When the homogeneous gas-phase protolytic reaction between Sn(CH$_{3}$O)$_{2}$(CH$_{3}$)$_{2}$ and CH$_{3}$OH producing Sn(CH$_{3}$O)$_{3}$(CH$_{3}$) and CH$_{4}$ is calculated with ωB97X-D3(BJ), the reaction entropy at 298 K and 1 bar is -41.9 J/(mol K) and the zero-point contribution to the reaction enthalpy is -0.7 kJ/mol.